First-principles data

When a zirconium atom occupying a tantalum lattice site (Zr_{Ta}) (8-fold site) in TaMo in I4/mmm (1 in 16) is calculated with r2SCAN meta-GGA, the density of states within about 0.4 eV of the Fermi energy is 0.678 states/eV per atom. When a nitrogen atom occupying an oxygen lattice site (N_{O}) in inverse perovskite Ba3SiO (1 in 8) is calculated with DFT-LDA (remark: doubtful: it includes the strain energy of another functional's geometry), the ΔE_sub is 3.94 eV. When Ta2ReS5Se in Cm is calculated with HSE06+D3(BJ), the computed energy band gap is 0.00 eV. When a gallium atom occupying a zinc lattice site (Ga_{Zn}) (next to 8 Zn) in YScZn6 in P4/mmm (1 in 24) is calculated with r2SCAN meta-GGA, the density of states within about 0.4 eV of the Fermi energy is 0.296 states/eV per atom. When a neutral magnesium vacancy (V_{Mg}) in Mg2HfO4 in Fd-3m (28-atom cell, from the pure elements) is calculated with r2SCAN meta-GGA, the formation energy is 9.93 eV. When a (010)-oriented surface of Cu2HgGeSSe3 in Cm (8.0 Å film) is calculated with HSE06 hybrid DFT, the ionisation energy is 6.27 eV. When a (11-20)-oriented surface of Ba4IrCuZn2 in P-6m2 (11.1 Å film) is calculated with HSE06 hybrid DFT (remark: doubtful: it includes the strain energy of another functional's geometry), the γ_surf is 0.47 J/m^2. We ran r2SCAN+SOC on a (010)-oriented surface of InBiS2 in C2/m (3.7 Å film) and found that its EA is 4.58 eV. When a (0001)-oriented surface of TiMo4 in R-3m (4.5 Å film) is calculated with DFT-LDA (remark: doubtful: it includes the strain energy of another functional's geometry), the γ_surf is 3.36 J/m^2. When a (001)-oriented surface of CrAl8 in I4/mmm (3.9 Å film) is calculated with r2SCAN+SOC, the maximum spin magnetic moment on a single atom is 3.821 μB and the maximum absolute m_orb over all atomic sites is 0.014 μB. We ran r2SCAN+rVV10 on Au substituting for Al in AgAlO2 in P63/mmc (1 in 8) and found that its ΔE_sub is 10.46 eV. We ran DFT (PBEsol) on a (100) film of FeRh2Ge (about 8 Å thick (on the ordered crystal's own axes), with Mn for the outermost Fe) and found that its E_vac − E_F is 4.62 eV.